(11-1) monoclinic NbBr4 surface (space group C2/m, #12); r2SCAN+rVV10; surface energy per unit area 0.28 J m⁻²
(110) zinc-blende HgTe surface; PBEsol; surface energy per unit area 0.18 J m⁻²
(210) tetragonal Au2Mg4Ca surface (space group P42/mnm, #136); r2SCAN; surface energy per unit area 0.89 J m⁻²
(110) tetragonal In3SbSe2 surface (space group I4/mmm, #139); r2SCAN+rVV10; surface energy per unit area 0.42 J m⁻²